## gas-phase dissociative electron attachment e⁻ + Ti(CH2tBu)Cl3 → TiCl3⁻ + CH2tBu
ωB97M-V//ωB97X-D3(BJ) results
remark: not checked against measurements
thermodynamic threshold (T = 0 K): -0.15 eV

## process WCl5(NH2)(g) + e⁻ → WCl4(NH2)(g) + Cl⁺(g) + 2e⁻
CCSD(T)//ωB97X-D3(BJ) results
remark: not checked against measurements; some of this molecule's thresholds have a large triples correction
thermodynamic threshold (T = 0 K): 14.83 eV

## gas-phase dissociative ionization e⁻ + MoO2(NMe2)2 → MoO2(NMe2) + NMe2⁺ (rearranged) + 2 e⁻
B2GP-PLYP-D3(BJ)//ωB97X-D3(BJ) results
remark: not checked against measurements
thermodynamic threshold (T = 0 K): 9.28 eV

## the gas-phase ion-pair formation e⁻ + GeCl(NMe2)2 → GeCl(NMe2)⁻ + NMe2⁺ (rearranged) + e⁻
r2SCAN-D4//ωB97X-D3(BJ) results
remark: not checked against measurements
thermodynamic threshold (T = 0 K): 6.28 eV